Calculated properties

gaseous VCl3(NHtBu), name: (tert-butylamido)trichlorovanadium by binary-encounter-Bethe (BEB) theory on G0W0 levels//ωB97X-D3(BJ) (remark: not checked against measurements) => total ionization cross section at an incident electron energy of 10 eV 0.0289 Å², total ionization cross section at an incident electron energy of 12 eV 0.457 Å², total ionization cross section at an incident electron energy of 15 eV 3.52 Å², total ionization cross section at an incident electron energy of 20 eV 9.87 Å², total ionization cross section at an incident electron energy of 30 eV 18.7 Å², total ionization cross section at an incident electron energy of 50 eV 25.9 Å²
unmodified cobalt (0001), ordered monolayer of the thiol C11H25NS (R-SH → RS* + ½ H2, R = 11-aminoundecyl), surface density 5.44 molecules per nm², 2 in each cell by optB88-vdW on rev-vdW-DF2 geometries (remark: not checked against measurements; noisy by about 0.05 eV) => bare-substrate work function 5.24 eV
ScF3(100) at its fivefold site, reaction Sc* + 3 F* + 2 PEt3(g) → Sc vacancy + ScF3(PEt3)2(g) at a top Sc atom (originally bonded to 5 F), 1.62 nm² cell by ωB97M-V//r2SCAN+rVV10 (remark: not checked against measurements; includes a rearrangement of the surface; the vacancy's form may be peculiar to r2SCAN+rVV10) => overall reaction energy per removed atom 3.16 eV
m-HfO2, complex formed by an Y-on-Hf substitution and Cu at an interstitial site (Y_Hf–Cu_i), charge +1, spin 1/2, about C1 symmetry, nucleus: Cu with 4 O at 1.90 to 1.92 Å and 2 Hf at 2.55 Å, part of the defect and with the most spin by HSE06 (remark: transition-metal guests' couplings missed their lab check; much of the isotropic part may be the PAW potential's error; the orbital term is left out, and may be large) => Fermi contact contribution to the ⁶³Cu hyperfine coupling -377 MHz
α-cristobalite SiO2(101) surface with 4.9 single silanol groups per nm², band of the O-H stretch of weakly hydrogen-bonded OH bonded to Si (one mode per cell) at the reacting site after the step O-H* + Mo(NMe2)4 → O-Mo(NMe2)3* + HNMe2, 1.6 nm² surface cell by rev-vdW-DF2 (remark: not checked against measurements; the product may have lower forms) => IR intensity per cell with the field normal to the surface 0.0 km/mol
*PtF5 → *PtF4 + *F over Pt(111) by harmonic transition-state theory on optB88-vdW//rev-vdW-DF2 (remark: the same calculation in rev-vdW-DF2 missed its lab check on barriers) => base-10 logarithm of the forward reaction rate constant in s⁻¹ at 200 °C 7.6, base-10 logarithm of the forward reaction rate constant in s⁻¹ at 300 °C 8.6, base-10 logarithm of the forward reaction rate constant in s⁻¹ at 400 °C 9.2, log₁₀(k_−1/s⁻¹), reverse step, per site with θ = 1 for each reacting adsorbate, T = 300 °C 3.8
InGaZnO4 [P2/m], complex formed by a W-on-In substitution and an In vacancy (W_In–V_In), Ga and Zn ordered in rows, charge -1, spin 1/2, on the In site with 6 O at a mean 2.19 Å and the In site with 6 O at a mean 2.19 Å, about C1 symmetry, nucleus: Ga with 5 O at 1.87 to 2.17 Å, 3.57 Å from the atom with the most spin by PBEsol on HSE06 geometries (remark: sensitive to the k-mesh; the isotropic part lacks core polarization) => A_iso(⁶⁹Ga) 54.2 MHz, ⁶⁹Ga anisotropic hyperfine parameter b (A∥ = a + 2b) 2.44 MHz
short-circuited Pt(001)/KNbO3(001)/Pt(001) capacitor with a tetragonal P4mm film, 16 cation planes thick, ending in NbO2 below and KO above, fcc Pt strained to fit the film, abrupt single-domain model, polarized toward the top interface, at the interface that the polarization points away from by r2SCAN+rVV10 (remark: not checked against measurements) => interfacial O–Pt contact density (O in the film, Pt in the electrode) 12.7 per nm², min. contact length (film O to electrode Pt) 2.18 Å, average O(film)–Pt(electrode) contact distance 2.18 Å, interfacial Nb–Pt contact density (Nb in the film, Pt in the electrode) 25.4 per nm², min. contact length (film Nb to electrode Pt) 2.97 Å, average Nb(film)–Pt(electrode) contact distance 2.97 Å
amorphous Si3N4 with 4.3 F and 4.3 NH per nm², etch step (*N)SiF3 + CH3F(g) → *N(CH3) + SiF4(g) (CH3F breaking the last Si-N back bond; once the site has reacted with 2 HF), at the Si that starts bonded to F at 1.57, F at 1.58, F at 1.58 and N at 1.67 Å, whose 1.67 Å bond breaks, 1.16 nm² cell by transition-state theory on RPBE//r2SCAN+rVV10 (remark: r2SCAN+rVV10 missed its lab check on barriers; its edge-sharing tetrahedra may be unusually reactive; one patch of a glass that a learned potential made; one site of one small amorphous model; the surface is metastable, as it has a lower form) => base-10 logarithm of the reaction rate in s⁻¹ per unoccupied site, starting from the gaseous reactant at 1 Torr and 25 °C -49.1, base-10 logarithm of the reaction rate in s⁻¹ per unoccupied site, starting from the gaseous reactant at 1 Torr and 250 °C -27.5, base-10 logarithm of the reaction rate in s⁻¹ per unoccupied site, starting from the gaseous reactant at 1 Torr and 600 °C -15.7
Mo-site Si substitution at the coincidence interface joining tetragonal MoSi2(110) to TiN(001), 6:12 surface-cell coincidence at 1.7° rotation, TiN strained by 2.7% and -3.8%, one antisite atom per 1.06 nm² by RPBE (remark: not checked against measurements; an idealized interface, with no sites tried inside the TiN) => lowest segregation energy, referenced to a substitutional site in bulk MoSi2 (negative values favour segregation) -3.08 eV
layered hexagonal GaN co-doped with 8.33 cat% Sr and 8.33 cat% Hf, held flat, relaxed lattice parameters and positions (zero stress), one Ga40Sr4Hf4N48 SQS, no configurational averaging by HSE06 on r2SCAN+rVV10 geometries (remark: not checked against measurements) => valence band top measured from that of the wurtzite phase, using anion alignment 0.31 eV, conduction band minimum relative to that of the wurtzite phase, anion-aligned -0.11 eV
amorphous 1:4:1 indium-gallium-zinc oxide, O atom (bonded to 3 Ga; 3.67 Å from the defect) at an O vacancy holding one H (charge +1; as H on metal; the missing O was bonded to 1 In, 1 Ga and 2 Zn; nearest metals Zn at 1.9 Å, Zn at 1.9 Å, In at 2.2 Å, Ga at 2.5 Å and Ga at 3.6 Å) by r2SCAN (remark: not checked against measurements; a learned potential made the glass; without the cell's charged background, about 0.2 eV higher per unit of positive charge; with the core hole its sign may differ) => initial-state oxygen 1s core-electron binding energy minus its mean value in the film without defects 0.39 eV, initial-state O 1s core-level binding energy shift relative to the same atom in the defect-free structure 0.05 eV